First-principles data

When F<sub>6</sub>LuNa<sub>3</sub> (R3) is calculated with HSE06, the theoretical band-gap energy is 8.7 eV.
When Tl2ThSnTe4 (Imma) is calculated with r2SCAN, of the electrons alone, at long wavelengths, the birefringence magnitude is 0.116 and the refraction index is 3.547.
We ran r2SCAN on Rb2W4O13 (P6) and found that its ε(0) is 28.
When LaRhSi (P2<sub>1</sub>3) is calculated with PBEsol with the coupling to phonons, the linear specific heat coefficient is 2.99 mJ/(mol K²).